DFT results

crystal & system & functional & remark & smallest bonded Mo–Mo distance [Å] & longest Mo-Mo bond distance [Å] & interatomic distance of the Mo-Cl bond (substrate to adsorbate) [Å] \\
\hline
clean (110) surface of molybdenum & surface Mo atom (bonded to 10 Mo, and to Cl of the adsorbate; level with the adsorbate-free surface's top heavy atom; one of 4 alike) beside reacted HfCp2Cl2 (split into C10H9ClHf (on Mo), H (on Mo) and Cl (on Mo)), surface coverage 0.89 nm⁻² & r²SCAN+rVV10 & other products may be lower & 2.66 & 3.14 & 2.77 \\